Calculated properties

transition-state theory on r²SCAN+rVV10 (no better than guessing on published processes) run on bare Mo(110) versus 4H-SiC(0001), with one H on each top Si atom, initial uptake of Mo(CO)6 with no inhibitor, precursor supplied at 10 Pa (remark: this method missed its lab check on sticking probabilities; first steps on ideal surfaces, not a film's selectivity; this approach missed its lab check on selectivity; uptake on H-terminated SiC may be too low; uptake on Mo(110) may be too high) finished: log10 of the uptake rate on Mo(110) over that on H-terminated SiC (150 °C) = 19.1, log10 of the uptake rate on Mo(110) over that on H-terminated SiC (250 °C) = 16.0, log10 of the uptake rate on Mo(110) over that on H-terminated SiC (350 °C) = 13.8